Simulation summary

1. CoPdNi4 in Cmmm, (001) plane strained biaxially by +2.25%, remaining dimensions unchanged: PET-OMat-S (machine-learned potential) lowest q = 0 optical phonon frequency ν_opt (minus sign if imaginary) 126.9 cm^-1
2. YGe3 in Cmcm, +1% uniaxial deformation along [010]: r²SCAN lowest q = 0 optical phonon frequency ν_opt (minus sign if imaginary) 60.01 cm^-1
3. Y2AlInO6 in Cm, -3% (100) biaxial strain: r²SCAN lowest q = 0 optical phonon frequency ν_opt (minus sign if imaginary) 89.53 cm^-1
4. half-Heusler HfCoBi: PBEsol lowest q = 0 optical phonon frequency ν_opt (minus sign if imaginary) 151.1 cm^-1, direction-averaged optical dielectric constant 19.83, lattice thermal conductivity (κxx + κyy + κzz)/3 at 300 K 20.16 W/(m K), direction-averaged lattice contribution to the thermal conductivity at 300 K with every element isotopically pure 20.25 W/(m K), direction-averaged n(0) 4.453, double refraction (ne − no) 0.000
5. Rb2AuCuSe2 in C2/m, at the lattice parameters of Rb2AuCuTe2: r²SCAN lowest q = 0 optical phonon frequency ν_opt (minus sign if imaginary) 26.06 cm^-1
6. RbCrF6 in R-3, -3.6% (0001) biaxial strain: PBEsol lowest q = 0 optical phonon frequency ν_opt (minus sign if imaginary) 58.52 cm^-1
7. NiAs-type BaO in P63/mmc, -2% biaxial strain in the (11-20) plane: rigid-ion Morse (force field) lowest q = 0 optical phonon frequency ν_opt (minus sign if imaginary) 87.94 cm^-1
8. L12 VPt3: LDA lowest q = 0 optical phonon frequency ν_opt (minus sign if imaginary) 113.6 cm^-1